DFT results

Formula; Space group; System; Method; Remark; Result; expt.
C4H6N4O3S2; P-1; -1% biaxial strain in the (100) plane; r2SCAN+D4; -; "energy relative to the unstrained cell 0.157 meV/atom; mean in-plane stress, positive in tension -0.257 GPa"; -
In2B3N5; I-4m2; -; DFT (PBEsol); -; volume 9 Å³ per atom; -
C6H6In2F2Se4; P-1; at 1 GPa; vdW-DF-cx; -; theoretical band gap 2.8 eV; -
HfNb6P4; P-6m2; -; DFT (PBEsol); -; lowest optical phonon at the zone centre (negative if imaginary) 50.13 cm⁻¹; -
Ta5VCr2; I4/mmm; -; DFT (PBEsol); -; density of states within about 0.2 eV of the Fermi level 1.297 states/eV per atom; -
AuCaO2; Cmmm; -; r2SCAN meta-GGA; -; elastic Debye temperature 324.4 K; -
CaCuO2; Cmmm; at 12 GPa; HSE12; doubtful; theoretical band gap 0.3 eV; CaCuO2 (P4/mmm) at ambient pressure: band gap = 1.5 eV
CGe2Sn7; Imm2; -; PET-OMat-S (machine-learned potential); -; lowest optical phonon at the zone centre (negative if imaginary) -163.2 cm⁻¹; -
Fe2NbZr3; P4/mmm; -; DFT (PBEsol); -; "elastic constant C33 206.6 GPa; elastic constant C44 52.95 GPa; Poisson's ratio (Hill average) 0.350; longitudinal speed of sound in a polycrystal 5.325 km/s; transverse speed of sound in a polycrystal 2.557 km/s; elastic Debye temperature 334.5 K"; -
Ba4I4Si; C2/m; -; r2SCAN meta-GGA; doubtful: it includes the strain energy of another functional's geometry; energy of formation -1.7 eV per atom; -
AuBiCd2Sn; P3m1; -; DFT (PBEsol); -; volume 26 Å³ per atom; -
Mg2PbSe2Te; P3m1; -; DFT (PBEsol); -; bulk modulus 56 GPa; -